Simulation summary

The vacancy-Zr pair (VO–ZrHf) in orthorhombic HfO2 [Pca21] (charge +1, spin 1/2, on the O site with 3 Hf at a mean 2.10 Å, about C1 symmetry, nucleus: Hf with 6 O at 2.01 to 2.22 Å, 3.92 Å from the atom with the most spin) was studied in PBEsol on HSE06 geometries (remark: the electron may be partly the host's own), where its net spin on the atom (in its Voronoi cell) equals 0.136 electrons.
Within optB88-vdW//rev-vdW-DF2, the reaction Si3H8* → SiH3SiHSiH3* + H* on Si-terminated C54-TiSi2(111) precovered with 3.9 (Cp) per nm² (1.82 nm² of surface per periodic cell) (remark: the same calculation in rev-vdW-DF2 missed its lab check on clean surfaces' barriers; the layer has a lower arrangement that the search missed; the surface itself rearranges; the layer rearranges into a higher form than its reference, and a lower one may exist; the barrier may be too low, as DFT didn't follow the whole path) is found to have an energy of the transition state relative to the gas-phase reactant of 1.48 eV.
Within DFT (r2SCAN), interstitial H near the interfaces of the Si(001)/SiO2/HfO2 stack (1.3 Å into the amorphous HfO2 from interface 3, the second interface of SiO2 with HfO2, bonded to 1 O at charge +1, bonded to 2 Hf at charge -1, Fermi level at the VBM of Si, against H2 molecules) (remark: one site in one model; not checked against measurements) is found to have a formation energy (charge +1) of 0.02 eV.
Ca migration by the interstitial mechanism in anatase TiO2 [I41/amd] (path: the lowest for long-range travel, charge +2) was studied in DFT-PBEsol (remark: not checked against measurements), where its migration barrier equals 0.77 eV.
Within DFT (r2SCAN), an O atom (bonded to 1 Ga and 3 Zn; 3.76 Å from the defect) at interstitial H (charge -1; as H on metal; nearest metals Zn at 1.7 Å, Zn at 1.7 Å, Ga at 3.1 Å, Ga at 3.2 Å and Ga at 3.4 Å) in amorphous Ga-Zn oxide (Ga:Zn = 1:1) (remark: not checked against measurements; a learned potential made the glass; usually not the lowest form at this charge; without the cell's charged background, about 0.2 eV higher per unit of positive charge; with the core hole its sign may differ) is found to have an initial-state O 1s binding-energy shift (relative to its element's mean in the defect-free film) of -0.48 eV and an initial-state O 1s binding-energy shift (relative to the same atom without the defect) of -0.15 eV.
Within PBE0-D3(BJ)//ωB97X-D3(BJ), the product complex of the gas-phase ligand exchange BH2Br + AlH3 → BH3 + AlH2Br (singlet) (remark: not checked against measurements) is found to have an enthalpy at 298 K relative to the separated reactants of -245.4 kJ/mol.
Within PBE0-D3(BJ)//ωB97X-D3(BJ), the gas-phase ligand-exchange reaction HfF4 + BBr3 → HfBrF3 + BBr2F (remark: not checked against measurements; part of the path wasn't followed, so the barrier may be higher) is found to have a transition-state enthalpy at 298 K (relative to the separated reactants, singlet path) of -4.9 kJ/mol.
Within r²SCAN+rVV10, Nb on the Ge site (NbGe) in orthorhombic GeSe (remark: the spin is unsure) is found to have a unpaired electrons (charge +2) of 1, a unpaired electrons (charge +1) of 2, a unpaired electrons (charge 0) of 3, a unpaired electrons (charge -1) of 2, a unpaired electrons (charge -2) of 1 and a local moment on the Nb atom (charge +2, in its PAW sphere) of 0.81 μB.